We ran hybrid DFT (HSE06) on a (110) slab of Co2ZnSi (about 11 Å thick (on the ordered crystal's own axes), with Fe for the outermost Co) and found that its net magnetization is 0.66 μ_B/atom.

We ran hybrid DFT (HSE06) on a neutral cesium vacancy in CsNa2CuO2 in I4/mmm (30-atom cell, from the pure elements) (remark: doubtful: it includes the strain energy of another functional's geometry) and found that its formation enthalpy is 1.88 eV.

We ran hybrid DFT (HSE06) on a CaMnRhP2(100) slab in I-4m2 (7.9 Å film) (remark: doubtful) and found that its electron work function is 3.80 eV.

We ran DFT (PBEsol) on a Mn2Fe5Co(11-20) slab in P-6m2 (4.9 Å film) (remark: doubtful: the cells may differ in a second way, such as a distortion that only some of them made, so their differences needn't come from the stated change) and found that its electron work function is 3.94 eV.

When an orthorhombic perovskite ScCrO3(001) slab (5.0 Å film) is calculated with DFT (r2SCAN) (remark: not the ground state), the IP is 5.21 eV.

When MgCdAgInS4 in Cm is calculated with PET-MAD-S 1.6 (machine-learned potential), the volume per atom is 24.3 Å3/atom.

When vanadium on the hafnium site in HfPtZn in P-62m (11.1% V) is calculated with DFT (r2SCAN), the density of states within about 0.4 eV of the Fermi energy is 0.542 states/eV per atom, the spin polarisation of the electronic states near the Fermi level is -0.55 %, the net spin magnetization integrated over the cell is 2.456 Bohr magnetons and the largest on-site spin moment is 2.260 Bohr magnetons.

When a Cd2ZnWO6(010) slab in P2_1/c (11.0 Å film) is calculated with HSE12, the computed minimum direct band gap is 4.285 eV.

We ran r2SCAN+SOC on a NbCuAl(110) slab in I4mm (16.2 Å film) and found that its density of states within about 0.2 eV of the Fermi energy is 0.446 states/eV per atom.

When silicon on the antimony site in Al5NAs3Sb in P1 (1 in 4) is calculated with DFT (PBEsol) (remark: doubtful), the net spin magnetization integrated over the cell is 0.333 Bohr magnetons and the largest on-site spin moment is 0.046 Bohr magnetons.

We ran DFT (r2SCAN) on GaAl6N7 in Imm2 and found that its E_f is -1.53 eV per atom.

When YScO4 in Cm is calculated with DFT (PBEsol), the computed energy band gap is 3.56 eV.